Calculations on H|Ge2|F at −1.5% strain with 19×10¹² electrons per cm² with Quantum ESPRESSO (PBE, charged gate) yield a Stark-induced change in the band gap of -50 meV and a capacitive equivalent thickness of 1.69 nm.

Calculations on H|Si2|CH3 at −1% strain with 15×10¹² holes per cm² with VASP (PBE, rigid bands) yield a Stark-induced change in the band gap of -11 meV, an applied gate bias of -1.28 V and a capacitive equivalent thickness of 1.69 nm.